First-principles data

hydroxylated monoclinic HfO2(-111), with 2.3 terminal OH and 2.3 bridging OH per nm², band of the rock of CH2 bonded to C and Ga (3 modes per cell) at the reacting site after the step O-H* + GaEt3 → O-GaEt2* + C2H6, 1.3 nm² cell | r2SCAN+rVV10 (remark: such values missed their lab check in r2SCAN+rVV10; the product may have lower forms) | harmonic frequency ω of the band's lowest-frequency mode 626 cm⁻¹ | maximum harmonic wavenumber among the band's modes 674 cm⁻¹